According to the study of adsorption in HSE06 (starting from r2SCAN's structures), the (010) surface of Cs2NiSb2 (Cmcm) (remark: at this coverage) has an adsorption energy of H by HSE06 of 0.827 eV and an adsorption energy of H less that of CO by HSE06 of 0.97 eV.
According to r2SCAN+U, Ca2O4V (Pbam, No. 55) has a formation energy of -3.0 eV/atom.
According to r2SCAN+rVV10, a (112) slab of Ga2SiTe (P-4m2, No. 115) (against: water) has a semilocal ionisation energy of 4.98 eV and a semilocal electron affinity of 4.52 eV.
At the DFT (r2SCAN) level, aluminium telluride (Cc, No. 9) shows a magnetic moment of 0.0 μB/atom.
According to r2SCAN+rVV10, chalcopyrite MgSb2Sn has a density of 4.68 g/cm³, an energy above competing phases of 22 meV/atom and a cohesive energy of 2.91 eV/atom.
According to DFT (r2SCAN), a (111) slab of AgNi2Zr2 (P4/mbm, No. 127) (NM calculation) has a surface energy of 1.9 J/m2.
At the DFT (r2SCAN) level, CuRbTe3 (P21/c, No. 14) shows a calculated band gap of 0.8 eV.
At the DFT (r2SCAN) level, CScTa (Pmmn, No. 59) shows a bulk modulus of 135 GPa.